Computed values

According to r²SCAN, Ca<sub>2</sub>CuRuO<sub>6</sub> (calcium copper ruthenium oxide) (space group P2<sub>1</sub>/c) has a spontaneous magnetization of 0.11 T.
According to r²SCAN+rVV10, antimony pentachloride (space group P6<sub>3</sub>/mmc) has an electron effective mass in the ab plane of 0.48 mₑ and an effective mass of electrons along the crystallographic c axis of 0.43 mₑ.
At the r²SCAN level, delafossite YCuO<sub>2</sub> (space group R-3m) shows a DOS effective mass m<sub>d</sub>* of the conduction band of 1.6 mₑ, an effective density of states for electrons at T = 300 K of 5.3e+19 cm^-3, an energy offset of the second conduction band from the first of 1.64 eV, a m<sub>h</sub> of 3.2 mₑ, a density-of-states mass m<sub>d</sub>* for holes of 13 mₑ and an effective density of states for holes at T = 300 K of 1.2e+21 cm^-3.
According to r²SCAN+rVV10, Ra2H2S (space group P-3m1) has a Ra–H nearest-neighbor distance of 2.80 Å and a Ra–S nearest-neighbor distance of 3.28 Å.
According to r²SCAN, Fe6CoGe (space group R-3m) has a free-carrier plasma energy without interband screening of 5.40 eV, a smallest principal value of unscreened ħω_p of 5.13 eV, a lowest plasmon energy of 16.86 eV, a quasi-static Q<sub>LSPR</sub> (−ε<sub>1</sub>/ε<sub>2</sub>) at 633 nm of 0.16, a solar absorptivity of the opaque material of 38 % and a visible light transmittance of a 10 nm film of 24 %.
At the r²SCAN level, Rb2MnH6 (space group Fm-3m) shows an electron effective mass of 14.00 mₑ.
At the r²SCAN level, LaMg<sub>3</sub>Zn<sub>3</sub> intermetallic (space group P6<sub>3</sub>/m) shows a plasma energy ħω_p of 3.48 eV, a root mean square (RMS) electron velocity on the Fermi surface of 4.18 ×10⁵ m/s, a figure of merit ρ<sub>0λ</sub> of 19.2 ×10⁻¹⁶ Ω m², a ħω_p,min of 3.32 eV, a ħω_p (max) of 3.77 eV and a product of resistivity and electron mean free path along the most favourable axis of 15.5 ×10⁻¹⁶ Ω m².
According to r²SCAN, Heusler Fe<sub>2</sub>VGe has an imaginary part of the interband dielectric function at 0.5 eV of 29, an imaginary part of the interband dielectric function at 0.75 eV of 28, an imaginary part of the interband dielectric function at 1 eV of 29, an imaginary part of the interband dielectric function at 1.25 eV of 29, an imaginary part of the interband dielectric function at 1.5 eV of 28 and an imaginary part of the interband dielectric function at 2 eV of 26.
At the r²SCAN+rVV10 shifted to the HSE06 gap level, PbOsBr<sub>6</sub> (lead osmium bromide) (space group C2/c) shows a computed absorption onset relative to the band gap of 0.06 eV, a threshold energy for direct absorption of 10 per micrometer of 1.68 eV, a direct optical absorption coefficient α at λ = 589 nm of 8.7 per μm and a theoretical maximum power conversion efficiency of a 0.5 μm thick solar cell from direct absorption of 27.6 %.
According to r²SCAN, CrRu<sub>2</sub>Ir intermetallic (space group P4/mmm) has a Cr–Ir nearest-neighbor distance of 2.67 Å and a minimum Ru–Ru interatomic distance of 2.67 Å.
According to r²SCAN, Sr<sub>2</sub>PdTeO<sub>6</sub> (space group C2/m) has a formation energy relative to the convex hull of 14 meV atom⁻¹, a cohesive energy of 4.67 eV per atom, a density ρ of 6.07 g/cm3 and a formation energy E<sub>f</sub> calculated with spin–orbit coupling (SOC) of -1.966 eV per atom.
According to r²SCAN, Cu5AlSi (space group Cmcm) has a reflectance at 450 nm of 60 %, a reflectance at 550 nm of 59 %, a reflectance at 633 nm of 66 % and a reflectance at 650 nm of 66 %.